When a parallel bilayer of WSe2 in AbA BcB stacking (at -4% biaxial strain, sites lettered from the bottom, anions in capitals) is calculated with optB86b-vdW (remark: not checked against measurements), the electrostatic potential jump from the vacuum below to the vacuum above is -34.8 mV, the interlayer shear frequency ω_S in the rigid-layer model is 13.7 1/cm, the interlayer breathing mode frequency in the rigid-layer approximation is 24.5 1/cm, the ΔE_VB at K (two highest valence bands) is 40 meV and the V_top − V_bottom (mean electrostatic potential at each layer's atoms) is -32.0 mV.
We ran rev-vdW-DF2 on a two-layer WSe₂/WSSe heterostack (bottom to top: WSe₂, then Se-W-S, on sites AbA BaB) (sites lettered from the bottom, anions in capitals, strained to a common lattice) (remark: not checked against measurements) and found that its electrostatic potential jump from the vacuum below to the vacuum above is -711.6 mV, its interlayer shear frequency ω_S in the rigid-layer model is 16.6 1/cm and its interlayer breathing mode frequency in the rigid-layer approximation is 27.5 1/cm.
When a bilayer of H-WSTe (S-W-Te from the bottom) on MoSe2 in AbA CaC stacking (sites lettered from the bottom, anions in capitals, strained to a common lattice) is calculated with optB86b-vdW (remark: not checked against measurements), the electrostatic potential jump from the vacuum below to the vacuum above is 1444.2 mV, the interlayer shear frequency ω_S in the rigid-layer model is 15.6 1/cm and the interlayer breathing mode frequency in the rigid-layer approximation is 27.9 1/cm.
We ran HSE06-D3(BJ) on r2SCAN+rVV10 geometries on a 5-layer stack of WS2 in AbA BcB CbC BcB AbA stacking (sites lettered from the bottom, anions in capitals) (remark: not checked against measurements) and found that its electrostatic potential jump from the vacuum below to the vacuum above is 0.0 mV and its out-of-plane polarization P_2D (positive upward) is 0.000 pC/m.
We ran HSE06-D3(BJ) on r2SCAN+rVV10 geometries on a parallel bilayer of PtS2 on H-MoTe2 in AbA CaB stacking (sites lettered from the bottom, anions in capitals, strained to a common lattice) (remark: not checked against measurements) and found that its electrostatic potential jump from the vacuum below to the vacuum above is -126.4 mV.
We ran HSE06-D3(BJ) on r2SCAN+rVV10 geometries on the AcBbA BcCaB structure of bilayer α-In₂Se₃ with octahedral sides out and tetrahedral sides in (under a vertical pressure of 4 GPa, sites lettered from the bottom, anions in capitals) (remark: not checked against measurements; a layer's own planes slip at some shifts, so it may keep its form only by symmetry) and found that its electrostatic potential jump from the vacuum below to the vacuum above is 0.1 mV.
We ran HSE06-D3(BJ) on r2SCAN+rVV10 geometries on a 5-layer stack of MoS2 in AbA BcB CbC BaB AbA stacking (sites lettered from the bottom, anions in capitals) (remark: not checked against measurements) and found that its electrostatic potential jump from the vacuum below to the vacuum above is -103.1 mV and its out-of-plane polarization P_2D (positive upward) is -0.913 pC/m.
We ran optB86b-vdW on an antiparallel bilayer of HfSe2 in AbC AcB stacking (at +4% biaxial strain, sites lettered from the bottom, anions in capitals) (remark: not checked against measurements) and found that its electrostatic potential jump from the vacuum below to the vacuum above is 45.3 mV, its interlayer shear frequency ω_S in the rigid-layer model is 11.8 1/cm, its interlayer breathing mode frequency in the rigid-layer approximation is 26.4 1/cm and its V_top − V_bottom (mean electrostatic potential at each layer's atoms) is 37.3 mV.